Calculated properties

triclinic PdAu2F6 in P-1 / r2SCAN+SOC (remark: The undoped crystal's own electrons and holes change the coefficient by 10 μV/K or more up to 10²⁰ per cm³ at 600 K and up to 10²¹ at 900 K, and the second set's often at heavier doping and lower temperature too. Those values, of which some even have their sign reversed, hang on the gap, and on giving electrons and holes the same relaxation time. r2SCAN usually makes a gap too narrow. HSE06 gives these bands a gap of 1.90 eV; The holes are so heavy that they may hop rather than move in bands, which the calculation assumes) / undoped Seebeck coefficient (300 K): -595 μV/K / undoped Seebeck coefficient (600 K): -409 μV/K / undoped Seebeck coefficient (900 K): -320 μV/K
orthorhombic ZnMnO2 in Pna21 / r2SCAN+U and HSE06 (remark: signs depend on the cell's orientation) / piezoelectric strain coefficient (d15): 14.9 pC/N / piezoelectric strain coefficient (d24): 14.7 pC/N / piezoelectric strain coefficient (d31): 7.1 pC/N / piezoelectric strain coefficient (d32): 8.4 pC/N / piezoelectric strain coefficient (d33): -15.2 pC/N
rhombohedral NaSr3BiO6 in R-3c, hole transport / r2SCAN+SOC / Seebeck coefficient at 600 K (doping 1e+18 per cm³): 803 μV/K / Seebeck coefficient at 600 K (doping 1e+19 per cm³): 605 μV/K / Seebeck coefficient at 600 K (doping 1e+20 per cm³): 407 μV/K / Seebeck coefficient at 600 K (doping 1e+21 per cm³): 212 μV/K
tetragonal Zr2TiPd4Sb4 in I-42m / r2SCAN meta-GGA / highest phonon frequency: 240 cm-1 / highest longitudinal phonon frequency at gamma: 238 cm-1 / mean phonon frequency: 153 cm-1 / Debye temperature of the mean phonon frequency: 294 K / widest phonon gap: 0 cm-1 / zero point energy: 28.5 meV/atom